Calculated properties

| formula | space group | system | theory | calculated smallest direct gap [eV] |
|---|---|---|---|---|
| monoclinic zinc pyroarsenate | C2/m, no. 12 | in the Cd$_{2}$As$_{2}$O$_{7}$ lattice | revPBE+D3(BJ) | 1.329 |
| HCdOCl | P63mc | +2.4% uniaxial strain along [11-20] | LDA | 2.106 |
| monoclinic ZrSn$_{3}$O$_{8}$ | P2, no. 3 | - | LDA+U | 1.900 |
| rhombohedral HfSiC$_{2}$ | R3m, no. 160 | in the TiSiC$_{2}$ lattice | LDA (VWN) | 1.125 |